DFT results

Compound; Space group; Case; Method; Result
alpha-quartz silica; -; C_{O} defect, charge state 0, C1 symmetry; HSE06 at r2SCAN's lattice; ⟨d(C–Si)⟩ over 2 Si neighbors of the defect C 1.791 angstrom
diamond cubic Si; Fd-3m; As on Si's site next to interstitial C, charge -1, Cs symmetry; HSE06 at r2SCAN's lattice; mean bond length d_C–Si from the defect C to its 2 nearest Si atoms (64-atom host supercell, 1×1×1 k-mesh) 1.804 angstrom